Computed values

Within r²SCAN, orthorhombic Co3Mo2Ni3 (Pmmm, orthorhombic) is found to have a D(E_F) of 1.135 states/eV per atom. tetragonal HfNbO6Sr2 (P4/mmm, tetragonal) (on the lattice of Ba2HfNbO6) was studied in GGA-PBE, where its D(E_F) equals 0.256 states/eV per atom. hexagonal MoPZr (P-62m, hexagonal) (+1.6% biaxial strain in the (0001) plane, other dimensions held) was studied in GGA-PBEsol, where its D(E_F) equals 0.439 states/eV per atom, its energy relative to the unstrained structure equals 11.99 meV atom⁻¹ and its mean in-plane stress (negative in compression) equals 7.641 GPa. trigonal Ga2Pb2Te5 (P-3m1, trigonal) was studied in LDA (remark: doubtful), where its D(E_F) equals 0.454 states/eV per atom. Within GGA-PBEsol, B1 PSc is found to have a D(E_F) of 0.126 states/eV per atom, an arithmetic mean of the Voigt and Reuss shear moduli of 67.57 GPa, an E_VRH of 166.8 GPa, a C11 of 241.7 GPa, a C12 of 35.76 GPa and a C44 of 50.64 GPa. orthorhombic HfMoP2 (Imm2, orthorhombic) was studied in GGA-PBE, where its D(E_F) equals 0.151 states/eV per atom and its average band velocity magnitude at E_F equals 3.071 10⁵ m/s. Within PBE+D3(BJ), 1T-PtSe2 (P-3m1) is found to have a D(E_F) of 0.255 states/eV per atom, an average band velocity magnitude at E_F of 4.037 10⁵ m/s, an arithmetic mean of the Voigt and Reuss shear moduli of 44.46 GPa, an E_VRH of 110.4 GPa, a C11 of 193.5 GPa and a C12 of 61.72 GPa. trigonal Se3TeTi2 (P3m1, trigonal) (+1% biaxial strain in the (0001) plane, other dimensions held) was studied in LDA, where its D(E_F) equals 0.470 states/eV per atom, its energy relative to the unstrained structure equals 1.744 meV atom⁻¹ and its mean in-plane stress (negative in compression) equals 1.357 GPa. Within AM05, trigonal HfN2V (P-3m1, trigonal) is found to have a D(E_F) of 0.617 states/eV per atom, an average band velocity magnitude at E_F of 2.803 10⁵ m/s, a degree of spin polarisation around E_F of 23.30 % and a largest single-site spin moment (m_max) of 0.787 μ_B. hexagonal C2SiTa (P6_3mc, hexagonal) (at 12 GPa) was studied in WC, where its D(E_F) equals 0.360 states/eV per atom. Within TPSS, cubic Nb (Fm-3m, cubic) is found to have a D(E_F) of 1.468 states/eV per atom and an average band velocity magnitude at E_F of 5.095 10⁵ m/s. Within r2SCAN+SOC, orthorhombic GeTiZr (Cmcm, orthorhombic) is found to have a D(E_F) of 1.151 states/eV per atom.